LAK on r²SCAN geometries run on reduced-density amorphous InGaZnO₄ (ρ = 5.53 g cm⁻³), O atom (bonded to 1 In and 2 Ga; 2.97 Å from the defect) at an O vacancy holding one H (charge -1; as H on metal; the missing O was bonded to 1 Ga and 2 Zn; nearest metals Ga at 1.8 Å, Zn at 2.1 Å, Zn at 2.6 Å, In at 2.9 Å and Ga at 3.1 Å) (remark: such values missed their lab check; a learned potential made the glass; the structure isn't a minimum in HSE06; it may ionize in a larger cell; metals trap two of the electrons, and in HSE06 such forms are almost never as stable as charge +1; includes a lasting rearrangement of the glass) finished: oxygen-17 quadrupolar coupling C_Q = 5.66 MHz